First-principles data

Crystal; Space group; Case; Method; Remark; Result; lab value
monoclinic Pb3 S2 Se2 Zn1; #8; -; PBEsol; -; hole mass (harmonic mean over directions) 0.580 m_e; -
rock-salt sodium bromide; #225; -; r2SCAN; -; "hole mass (harmonic mean over directions) 1.040 m_e; melting point 977.0 K"; melting point = 755 °C (cubic)
rhombohedral Li2 O6 W1 Zr1; #146; -; PBE; doubtful; hole mass (harmonic mean over directions) 2.213 m_e; -
rhombohedral K1 La1 O2; #166; under biaxial strain of +1.2% in the (10-10) plane; PBE; doubtful; hole mass (harmonic mean over directions) 1.401 m_e; -
cubic Hf1 Mg4 O8 Si1; #216; -; PBE; doubtful; hole mass (harmonic mean over directions) 2.886 m_e; -
tetragonal ordered Hf0.25Zr0.75S2; #121; under an applied pressure of 1 GPa; PBEsol; -; hole mass (harmonic mean over directions) 0.394 m_e; -
In4Ga2Se5S; -; sheet, +0.75% biaxial strain in its plane; PBEsol; doubtful; hole mass (harmonic mean over directions) 2.700 m_e; -
rhombohedral ordered Ga0.5Al1.5O3; #146; -; PBEsol; doubtful; hole mass (harmonic mean over directions) 1.742 m_e; -
monoclinic HfO2; P21/c; -1.2% biaxial strain in the (001) plane; r²SCAN+rVV10; doubtful; hole mass (harmonic mean over directions) 2.748 m_e; -
triclinic Al2 In1 N4 Sc1; #1; P1 configuration, 67% heteroatomic pairs; PBEsol; -; hole mass (harmonic mean over directions) 0.995 m_e; -
hexagonal Ga1 N6 Sc5; #187; -; LDA; -; hole mass (harmonic mean over directions) 0.316 m_e; -
monoclinic ordered Sn0.5Si0.5O2; #14; under biaxial strain of +1.2% in the (001) plane; r2SCAN; -; "hole mass (harmonic mean over directions) 1.472 m_e; energy relative to the unstrained cell 3.324 meV/atom; mean in-plane stress, positive in tension 4.921 GPa"; -
rhombohedral ordered Ga0.2Al0.8Sb; #160; +1.5% (0001) biaxial strain, out-of-plane dimension fixed; PBE; -; "hole mass (harmonic mean over directions) 0.087 m_e; energy relative to the unstrained cell 4.880 meV/atom; mean in-plane stress, positive in tension 1.692 GPa"; -
monoclinic Br6 Ge1 K2; #14; -; LAK; doubtful; hole mass (harmonic mean over directions) 1.850 m_e; -
gallium telluride; -; nanosheet, +2.4% equibiaxial in-plane strain; PBE; -; "hole mass (harmonic mean over directions) 1.249 m_e; energy relative to the unstrained cell 8.035 meV/atom; mean in-plane stress, positive in tension 1.479 N/m"; -
cubic Al1 Li1 Lu4 Se8; #216; under biaxial strain of +2.4% in the (110) plane; PBE; -; hole mass (harmonic mean over directions) 0.372 m_e; -